DFT results

orthorhombic BeRb2H4 (Pnma) by r2SCAN meta-GGA -> self-trapped hole (STH) binding energy 1.14 eV, hole polaron level above the VBM 3.57 eV
tetragonal calcium metasilicate perovskite (I4/mcm) by r2SCAN meta-GGA -> self-trapped hole (STH) binding energy 0.28 eV, hole polaron level above the VBM 1.21 eV